First-principles data

formula & space group & theory & remark & formation energy [eV/atom] \\
\hline
Pd$_{3}$Cu$_{3}$Au$_{2}$ & #65 & PET-OMAD-S (machine-learned potential) & - & -0.10 \\
Hf$_{2}$TaAu & #123 & HSE06 & doubtful: it includes the strain energy of another functional's geometry & -0.22 \\
MgCdZn2Te4 & Pm & WC & doubtful: it includes the strain energy of another functional's geometry & -0.40 \\
Sn3Se4 & C2/m & HSE06 & doubtful: it includes the strain energy of another functional's geometry & -0.34 \\
Sc$_{3}$P & #62 & LDA & doubtful: it includes the strain energy of another functional's geometry & -0.87 \\
SrPt$_{2}$In$_{2}$ & #11 & r²SCAN+D3(BJ)-ATM & - & -0.81 \\
La$_{2}$Hf$_{3}$O$_{9}$ & #197 & HSE06 & doubtful: it includes the strain energy of another functional's geometry & -3.58 \\
ZnSbI & Cmcm & rVV10 & - & -0.46 \\